* intermetallic FeIr4 (space group No. 12), biaxial ε_∥ = -2%, (001) plane: DFT-r2SCAN net spin moment 0.00 μB per atom
* CrPd2Ag (space group P4/mmm), at 4 GPa: rVV10 net spin moment 0.86 μB per atom
* Mo2CrRhN (space group P4/mmm): DFT-HSE06 (remark: doubtful) net spin moment 0.17 μB per atom
* NiCo2 (space group Fd-3m), on the lattice of RhCo2: DFT (LDA) net spin moment 1.35 μB per atom
* intermetallic FePt6Ni (space group No. 123), biaxial ε_∥ = -2%, (001) plane: SCAN+rVV10 net spin moment 0.71 μB per atom
* manganese iron silicide MnFe14Si (space group No. 65), uniaxially strained by +2.25% along [100]: DFT-r2SCAN net spin moment 2.27 μB per atom
* intermetallic Co3FePdNi3 (space group No. 99): DFT-r2SCAN (remark: doubtful: the cell isn't fully relaxed) net spin moment 1.39 μB per atom
* intermetallic PuGa (space group No. 139), uniaxially strained by +0.75% along [110]: DFT (LDA) (remark: doubtful: it relaxed to a cell whose proportions differ from the given one's by over 8%) net spin moment 2.50 μB per atom